DFT results

At the DFT-HSE06 level, HgSr [Pm-3m] (structure optimized with r2SCAN) shows a product ρλ of resistivity and mean free path (constant mean free path) of 13.5 ×10⁻¹⁶ Ω m². According to DFT-PBEsol, IrSi3Y [I4mm] (structure optimized with r2SCAN) has a product ρλ of resistivity and mean free path (constant mean free path, along a) of 20.8 ×10⁻¹⁶ Ω m², a product ρλ of resistivity and mean free path (constant mean free path, along c) of 19.1 ×10⁻¹⁶ Ω m² and a product ρλ of resistivity and mean free path (constant mean free path, from the conductivity's mean over directions) of 20.2 ×10⁻¹⁶ Ω m². At the DFT-HSE06 level, antiperovskite InNNi3 (structure optimized with r2SCAN) shows a product ρλ of resistivity and mean free path (constant mean free path) of 20.6 ×10⁻¹⁶ Ω m². At the LAK level, AuLu2 [Pnma] (r2SCAN-relaxed structure, b < a < c) shows a product ρλ of resistivity and mean free path (constant mean free path, along a) of 47.8 ×10⁻¹⁶ Ω m², a product ρλ of resistivity and mean free path (constant mean free path, along b) of 25.4 ×10⁻¹⁶ Ω m², a product ρλ of resistivity and mean free path (constant mean free path, along c) of 38.5 ×10⁻¹⁶ Ω m² and a product ρλ of resistivity and mean free path (constant mean free path, from the conductivity's mean over directions) of 34.8 ×10⁻¹⁶ Ω m². At the DFT-PBEsol level, LaMo6S8 [R-3] (structure optimized with r2SCAN) shows a product ρλ of resistivity and mean free path (constant mean free path, along a) of 80.4 ×10⁻¹⁶ Ω m², a product ρλ of resistivity and mean free path (constant mean free path, along c) of 27.1 ×10⁻¹⁶ Ω m² and a product ρλ of resistivity and mean free path (constant mean free path, from the conductivity's mean over directions) of 48.6 ×10⁻¹⁶ Ω m². At the DFT-HSE06 level, Y3Ru [Pnma] (r2SCAN structure, axes c < a < b) shows a product ρλ of resistivity and mean free path (constant mean free path, along a) of 50.1 ×10⁻¹⁶ Ω m², a product ρλ of resistivity and mean free path (constant mean free path, along b) of 31.1 ×10⁻¹⁶ Ω m², a product ρλ of resistivity and mean free path (constant mean free path, along c) of 33.8 ×10⁻¹⁶ Ω m² and a product ρλ of resistivity and mean free path (constant mean free path, from the conductivity's mean over directions) of 36.7 ×10⁻¹⁶ Ω m². According to LAK, ReGe2 [C2/m] (r2SCAN structure, axes b < c < a) has a product ρλ of resistivity and mean free path (constant mean free path, from the conductivity's mean over directions) of 42.3 ×10⁻¹⁶ Ω m². At the DFT-HSE06 level, LaZn5 [P6/mmm] (r2SCAN structure) shows a product ρλ of resistivity and mean free path (constant mean free path, along a) of 20.8 ×10⁻¹⁶ Ω m², a product ρλ of resistivity and mean free path (constant mean free path, along c) of 13.6 ×10⁻¹⁶ Ω m² and a product ρλ of resistivity and mean free path (constant mean free path, from the conductivity's mean over directions) of 17.7 ×10⁻¹⁶ Ω m². At the DFT-r2SCAN level, BHfRh3 [Pm-3m] (structure optimized with r2SCAN) (remark: its Fermi surface is small, so slight doping could change this greatly; it has a gap, or nearly one, in some functional, so may be no metal) shows a product ρλ of resistivity and mean free path (constant mean free path) of 646 ×10⁻¹⁶ Ω m². At the DFT-PBEsol level, Heusler AlHfPd2 (remark: not checked against measurements; the lattice has imaginary phonons at 295 K in one or more functionals) shows a product ρλ of resistivity and mean free path (constant mean free path) of 10.9 ×10⁻¹⁶ Ω m². At the TASK level, CsCl-type MgRh (remark: not checked against measurements) shows a product ρλ of resistivity and mean free path (constant mean free path) of 7.72 ×10⁻¹⁶ Ω m². At the DFT-HSE06 level, AlGeLa [I4_1md] (structure optimized with r2SCAN) (remark: its Fermi surface is small, so slight doping could change this greatly; this method found a gap on its coarse mesh, which may be false) shows a product ρλ of resistivity and mean free path (constant mean free path, along a) of 138 ×10⁻¹⁶ Ω m², a product ρλ of resistivity and mean free path (constant mean free path, along c) of 204 ×10⁻¹⁶ Ω m² and a product ρλ of resistivity and mean free path (constant mean free path, from the conductivity's mean over directions) of 155 ×10⁻¹⁶ Ω m². At the DFT-HSE06 level, B8Nb7Ru6 [P6/m] (structure optimized with r2SCAN) shows a product ρλ of resistivity and mean free path (constant mean free path, along a) of 49.2 ×10⁻¹⁶ Ω m², a product ρλ of resistivity and mean free path (constant mean free path, along c) of 12.2 ×10⁻¹⁶ Ω m² and a product ρλ of resistivity and mean free path (constant mean free path, from the conductivity's mean over directions) of 24.5 ×10⁻¹⁶ Ω m². According to DFT-HSE06, Al6Ru [Cmcm] (r2SCAN-relaxed structure, b < a < c) has a product ρλ of resistivity and mean free path (constant mean free path, along a) of 72.1 ×10⁻¹⁶ Ω m², a product ρλ of resistivity and mean free path (constant mean free path, along b) of 16.6 ×10⁻¹⁶ Ω m², a product ρλ of resistivity and mean free path (constant mean free path, along c) of 21.9 ×10⁻¹⁶ Ω m² and a product ρλ of resistivity and mean free path (constant mean free path, from the conductivity's mean over directions) of 25.0 ×10⁻¹⁶ Ω m². At the DFT-HSE06 level, Au2Sc [I4/mmm] (structure optimized with r2SCAN) shows a product ρλ of resistivity and mean free path (constant mean free path, along a) of 15.7 ×10⁻¹⁶ Ω m², a product ρλ of resistivity and mean free path (constant mean free path, along c) of 20.0 ×10⁻¹⁶ Ω m² and a product ρλ of resistivity and mean free path (constant mean free path, from the conductivity's mean over directions) of 16.9 ×10⁻¹⁶ Ω m². At the r2SCAN+SOC level, HfSiTe [P4/nmm] (r2SCAN structure) (remark: without dispersion, so weakly bound layers or chains may lie too far apart) shows a product ρλ of resistivity and mean free path (constant mean free path, along a) of 20.2 ×10⁻¹⁶ Ω m², a product ρλ of resistivity and mean free path (constant mean free path, along c) of 268 ×10⁻¹⁶ Ω m² and a product ρλ of resistivity and mean free path (constant mean free path, from the conductivity's mean over directions) of 29.2 ×10⁻¹⁶ Ω m².